Q: What does r²SCAN+rVV10 give for NH3 adsorbed on zinc-blende ZnS(110), with one H2S for each top Zn, a third of them split into SH and H (coverage 0.82 per nm², intact) (remark: not checked against measurements; the surface is metastable, as it has a lower form; at best metastable, as a reacted form is lower in r2SCAN+rVV10)?
A: The adsorption energy (negative if bound) is -0.48 eV.

Q: What does LAK on r²SCAN geometries give for an O atom (bonded to 2 Ga and 1 Zn at 1.85 to 2.04 Å) in low-density non-crystalline InGaZnO4 (mass density 4.75 g/cm³) (defect-free, quenched sample 1) (remark: such values missed their lab check; a learned potential made the glass)?
A: The quadrupole coupling C_Q of ¹⁷O is 4.01 MHz.

Q: What does ωB97M(2)//PBE0-D3(BJ) give for the gas-phase reaction Sn(allyl)Me3 → SnMe3 + allyl (remark: not checked against measurements)?
A: The bond dissociation enthalpy at 298 K is 235.8 kJ/mol.

Q: What does scalar-relativistic r²SCAN give for an isolated pair of neutral Be and Ta atoms (lowest electronic state found, positive if the Ta end is positive)?
A: The dipole moment (0.15 Å apart) is -0.08 D, the dipole moment (0.2 Å apart) is -0.04 D, the dipole moment (0.25 Å apart) is 0.03 D, the dipole moment (0.3 Å apart) is 0.09 D, the dipole moment (0.35 Å apart) is 0.77 D and the dipole moment (0.4 Å apart) is 0.93 D.

Task: estimate the PBE0-D3(BJ)//ωB97X-D3(BJ) result for the gas-phase ion-pair formation e⁻ + ZrCpMe3 → ZrCpMe2⁺ + CH3⁻ + e⁻ (remark: not checked against measurements).
Answer: thermochemical threshold energy at 0 K 8.92 eV

Q: What does r2SCAN give for the Σ29 (423)[11-2] symmetric tilt grain boundary in rock-salt MgO (remark: not checked against measurements)?
A: The work of separation to the crystal's plain, relaxed faces is 4.02 J/m² and the work of cleaving the perfect crystal on the boundary's planes is 6.43 J/m².

Q: What does RPBE ΔSCF on r²SCAN+rVV10 geometries give for a surface Ru atom (bonded to 6 Al and 4 Ru, and to Sn of the adsorbate; level with the adsorbate-free surface's top heavy atom) beside reacted Sn(NMe2)4 (split into C6H18N3Sn (on Al and Ru) and C2H6N (on Al and Ru)) on RuAl(110) (clean surface) (coverage 1.00 per nm²) (remark: its lab check passed, but had no case like this; other products may be lower)?
A: The core-level Ru 3d5/2 binding-energy shift (relative to the substrate's own line) is 0.11 eV.

Q: What does r²SCAN-D4//PBE0-D3(BJ) give for the gas-phase reaction TiEt4 + H2O → TiEt3(OH) + C2H6 (remark: not checked against measurements; the barrier from the reactants' complex may be much higher)?
A: The activation enthalpy at 298 K (one step, from separated reactants) is -4.4 kJ/mol.

Q: What does CCSD(T) with measured sublimation enthalpies and rev-vdW-DF2's formation energy of the solid give for the reaction Al(CH3CH(CH2)CH3)3(g) + Ni(PF3)4(g) → NiAl(s) + 3 CH3C(CH2)CH3(g) + 4 PF3(g) + 3/2 H2(g)?
A: The reaction enthalpy at 298 K is 2.45 eV.

Task: estimate the DD-PBE0 on HSE06 geometries result for Ti on Si's site in diamond cubic Si (Fd-3m) (charge -1, spin 1/2, about D2d symmetry, nucleus: Si with 3 Si at 2.33 to 2.34 Å and 1 Ti at 2.50 Å, 2.5 Å from the atom with the most spin, mean of 4 alike) (remark: sensitive to the k-mesh; the isotropic part lacks core polarization).
Answer: isotropic ²⁹Si hyperfine coupling a 25.7 MHz and axial ²⁹Si hyperfine coupling b (A∥ = a + 2b) 1.28 MHz

Task: estimate the r²SCAN-D4//ωB97X-D3(BJ) result for the gas-phase dissociation Ta(OMe)5 → Ta(OMe)4 + OCH3 (remark: not checked against measurements).
Answer: bond dissociation energy at 0 K 4.28 eV

Q: What does LAK on r²SCAN geometries give for Se-doped InAs (F-43m, 6.25% of As sites substituted, 1.1×10²¹ cm⁻³) (periodic array of neutral dopants, at the undoped r2SCAN+rVV10 lattice, no spin-orbit coupling) (remark: not checked against measurements)?
A: The band velocity relative to the undoped band's (corrected for the array's band folding, at the Fermi surface) is 1, the spectral weight kept by the unfolded band (at the Fermi surface) is 94 %, the share of the band on Se (at the Fermi surface) is 4.3 % and the share of the band on the replaced atom before doping (at the Fermi surface) is 2.9 %.

Task: estimate the r²SCAN+rVV10 result for pentakis(dimethylamido)tantalum adsorbed on a full inhibitor layer of bis(dimethylamino)dimethylsilane (bound by SiMe2(NMe2)2 → SiC4H12N* + C2H6N*; 1.3 per nm²) on pristine W(110) (1.48 nm² cell) (remark: not checked against measurements).
Answer: molecular adsorption energy (negative if bound) -0.74 eV

Q: What does transition-state theory on r²SCAN+rVV10 give for 1-octanethiol adsorbed on pristine Mo(110) (1.54 nm² cell, gas at 10 Pa)?
A: The log10 of the equilibrium fractional coverage by the intact molecule, ignoring reactions (250 °C) is 0.0.

Task: estimate the r²SCAN on r²SCAN+rVV10 geometries result for the reaction Si-C + H2 → Si-H + H-C of one molecule with one Si-C bond in Si42C10O64 model of amorphous silicon oxycarbide containing 9 at.% carbon and no hydrogen (at one 1.92 Å bond picked as typical, with the attacked Si bonded to 2 O and 2 C, and the leaving C to 4 Si at angles of 100°, 110° and 113° to the bond) (remark: the same calculation in r2SCAN+rVV10 missed its lab check on reaction energies; the glass is a bond-switching model).
Answer: reaction energy (from the free gas and the empty glass, negative if favourable) 1.23 eV

Task: estimate the rev-vdW-DF2 result for the reaction CCHCHCHCCHC* + O* → CCHCCHCHCC* + OH* on Ru(10-11).
Answer: C-H distance in the transition state (breaking bond) 1.42 Å, H-O distance in the transition state (forming bond) 1.28 Å, magnitude of the transition state's imaginary frequency (rigid slab) 1589 cm-1, net Bader charge on the adsorbate in the transition state -2.14 e and zero-point correction to the forward barrier -0.15 eV

Q: What does PBE0-D3(BJ)//ωB97X-D3(BJ) give for dissociative ionization of gaseous POBr into PBr + O⁺ + 2 e⁻ by electron impact (remark: not checked against measurements)?
A: The thermochemical threshold energy at 0 K is 20.03 eV.

Task: estimate the transition-state theory on ωB97M-V//r²SCAN+rVV10 result for the reaction Ru(CO)3(dmbd·H)* + H2 → Ru(CO)2(dmbd·H)(H2)* + CO on methylated amorphous SiO2 (a model of SiOCH), with 2.8 Si-CH3 and 1.4 OH per nm², carrying the product of O-H* + Ru(dmbd)(CO)3 → O-Ru(CO)3(dmbd·H)* (1.45 nm² cell, gas at 10 Pa) (remark: not checked against measurements; one patch of a glass that a learned potential made; the ligand could probably leave far faster unaided; the saddle may be that of another motion; the slab may have a lower form; with estimated vibrations).
Answer: log10 of the net rate per site in s⁻¹, ignoring competing reactions (150 °C) -11.1, log10 of the net rate per site in s⁻¹, ignoring competing reactions (250 °C) -8.2, log10 of the net rate per site in s⁻¹, ignoring competing reactions (350 °C) -6.3 and log10 of the net rate per site in s⁻¹, ignoring competing reactions (450 °C) -4.9

Task: estimate the r²SCAN+rVV10 result for a substrate-free HfO2 film 8 cation layers thick, cut parallel to the (110) plane of the monoclinic P21/c crystal (at -1.5% biaxial strain, bare) (remark: the same calculation in HSE06 missed its lab check; the k-mesh can miss a band edge).
Answer: ionisation energy (from the bulk band edge, mean of both faces) 6.31 eV

Task: estimate the PBE0-D3(BJ)//ωB97X-D3(BJ) result for the gas-phase dissociative electron attachment e⁻ + Ta(OMe) → Ta⁻ + OCH3 (remark: not checked against measurements; an atom's spin-orbit lowering may be too small).
Answer: thermochemical threshold energy at 0 K 4.12 eV

Q: What does B2GP-PLYP-D3(BJ)//ωB97X-D3(BJ) give for the gas-phase dissociative electron attachment e⁻ + MoO2(NEt2) → MoO2 + NEt2⁻ (remark: not checked against measurements)?
A: The thermochemical threshold energy at 0 K is 3.37 eV.

Q: What does r2SCAN give for interstitial hydrogen (H(i)) diffusion in molybdenum mononitride (MoN) (Pnma) (at the highest saddle for diffusion within the (100) plane, H next to 1 N, host N displaced off the lattice sites)?
A: The Bader charge of H is 0.20 e and the Bader volume of H is 1.7 Å³.

Task: estimate the r2SCAN result for Li-P co-doped wurtzite AlN with 16.7% Li and 16.7% P on the cation sites (stress-free, one quasi-random Al32Li8P8N48 cell, single domain) (remark: not checked against measurements).
Answer: piezoelectric constant e33 1.52 C/m², piezoelectric constant e31 -0.25 C/m², piezoelectric constant e15 -0.17 C/m² and piezoelectric constant e31,f of a clamped film -0.75 C/m²

Q: What does rev-vdW-DF2 give for bond cleavage in SiHN(CH3)2* to yield N(CH3)2* and SiH* on the Si-terminated HfSi(210) slab (bulk cell with b < c < a) (remark: this method missed its lab check)?
A: The activation barrier from the adsorbed reactant is 0.94 eV.